{"formula": "TiAlN2", "sg": "I41/amd", "case": "Cr migration by the interstitial mechanism, an ordered alloy", "xc": "optB86b-vdW on r2SCAN geometries", "μ(Cr) at the transition state [Bohr magnetons]": 0}